Q: What does r2SCAN give for Cs2Li2CuGaS4 (space group Ibam, #72)?
A: The theoretical band gap is 2.67 eV.

Task: estimate the r2SCAN result for V6Cu7Al (space group C2/m, #12).
Answer: mean atomic volume 12.7 Å³ per atom

Q: What does r2SCAN+D4 give for V2W2O11 (space group P-1, #2)?
A: The heat of formation is -2.38 eV per atom.

Q: What does r2SCAN give for Hf5Ti2Sn2N6 (space group P-3m1)?
A: The crystal density is 10.88 g/cm³, the E_hull (compound itself excluded from the hull) is 47 meV per atom, the cohesive energy per atom is 6.64 eV per atom and the D(EF) is 0.29 per eV per atom.

Task: estimate the r2SCAN+rVV10 result for CuHg6Zn8CmSe8S8 (space group Cm) (remark: the magnetic order is undecided).
Answer: maximum magnetic moment on an individual atom 6.63 μB, magnetic polarization J 0.11 T and magnetic energy difference ΔE = E_other − EFM (lowest-energy other order) 0.0 meV per magnetic atom

Q: What does r2SCAN give for La2N3H3 (space group Fddd, #70)?
A: The mean atomic volume is 14.6 Å³ per atom.

Task: estimate the r2SCAN result for AuBe5-type HfNi5 (111).
Answer: γ_surf 2.36 J m⁻²

Task: estimate the r2SCAN result for ordered Mg0.5Zn0.5Co (space group I4/mmm, #139).
Answer: theoretical band gap 0.00 eV

Q: What does r2SCAN give for Mn2Co3Ni (111) (space group Cmmm, #65)?
A: The E_vac − EF is 4.28 eV.

Task: estimate the r2SCAN result for Sc3Sb2 (space group P4/nmm, #129).
Answer: crystal density 5.18 g/cm³, E_hull (compound itself excluded from the hull) 17 meV per atom, cohesive energy per atom 4.41 eV per atom and D(EF) 0.41 per eV per atom

Task: estimate the r2SCAN result for SnTe3 (10-17) (space group R-3m, #166).
Answer: E_vac − EF 4.45 eV

Task: estimate the r2SCAN+rVV10 result for Be7O6S (space group P63, #173).
Answer: net magnetization 0.00 Bohr magnetons per atom

Task: estimate the HSEsol result for Ag3Mg8InGa4Se16 (space group P-4m2, #115).
Answer: theoretical band gap 0.00 eV

Q: What does r2SCAN give for SbBO3 (space group P21/c)?
A: The heat of formation is -1.95 eV per atom.

Task: estimate the r2SCAN result for LiCuCdGeS4 (space group Pc, #7).
Answer: bulk modulus B 55 GPa

Q: What does r2SCAN give for RbBa2Sr2Ca2H5S4 (space group I4/mmm, #139)?
A: The net magnetization is 0.00 Bohr magnetons per atom.